Simulation summary

| Formula | Space group | Case | Theory | Remark | Result |
|---|---|---|---|---|---|
| Hf2TiZrO8 | I-4 | - | PBEsol+U | doubtful: the cell and its end members may not have kept one structure | energy of mixing from Hf3ZrO8 and Ti3ZrO8 in the I-42m structure -22.80 meV/atom |
| MnCl₂Br₂ | P1̄ | Re-for-Mn substitution, sublattice concentration 1/6 | DD-r2SCANH | - | calculated widest gap near the Fermi level 0.769 eV; calculated gap between filled and empty levels 0.769 eV; net spin moment of the cell 18 μB; largest spin moment on one atom 3.527 μB |